1. Ti2TaNbN4 [I4/mmm, #139]: GGA-PBEsol incompressibility 325 GPa
2. VCr3 [Cmcm, #63]: GGA-PBEsol incompressibility 261 GPa
3. Sc3Ir2Co [Cmmm, #65]: PET-OMat-S (machine-learned potential) incompressibility 146 GPa
4. Pb2Cd2S3Te [Cm, #8]: PET-MAD-S 1.6 (machine-learned potential) incompressibility 51 GPa
5. SrMg5O6 [C2/m, #12]: SevenNet-l3i5+D3(BJ) (machine-learned potential) incompressibility 130 GPa
6. NbPtAg3Pd [Pm, #6]: PET-MAD-S 1.6 (machine-learned potential) incompressibility 131 GPa
7. Pd4Ni [I4/mmm]: SevenNet-0 (machine-learned potential) incompressibility 169 GPa
8. Mg2Ge2PSb2As [C2, #5]: r²SCAN incompressibility 53 GPa
9. MgInBi [F-43m, #216]: SG4 incompressibility 41 GPa
10. Ba4CuAgO8 [Cmmm, #65]: MACE-MPA-0 (machine-learned potential) incompressibility 86 GPa
11. MnPt4Zn3 [Pmmm, #47]: HSE incompressibility 179 GPa
12. Cs4CuAgNb2S8 [F222]: PET-OMat-S (machine-learned potential) incompressibility 15 GPa
13. Cu3AgGa4O8 [R-3m, #166]: GGA-PBEsol incompressibility 164 GPa
14. Ca2AlNbO6 [P21/c]: GGA-PBEsol incompressibility 183 GPa
15. H3SBr [R3m, #160]: rev-vdW-DF2 incompressibility 16 GPa
16. Hf3TiSe8 [P1, #1]: SevenNet-l3i5+D3(BJ) (machine-learned potential) incompressibility 67 GPa
17. PdGa4Al [I4/mcm, #140]: PET-OMat-S (machine-learned potential) incompressibility 77 GPa
18. Sr4AgAu3Bi4 [P-43m, #215]: r²SCAN incompressibility 48 GPa
19. Mn3CdGe2 [P6/mmm]: HSE incompressibility 55 GPa
20. cupric oxide (CuO) [P4_2/mmc, #131]: r²SCAN incompressibility 166 GPa
21. Cu4Si2Te5Se [P1]: PET-OMAD-S (machine-learned potential) incompressibility 60 GPa
22. Be2GeSiAs4 [I-4, #82]: GGA-PBEsol incompressibility 79 GPa
23. Ta2IrRu5Si4 [I4/mmm, #139]: GGA-PBEsol incompressibility 278 GPa
24. VSnS4 [Imma]: GGA-PBEsol incompressibility 39 GPa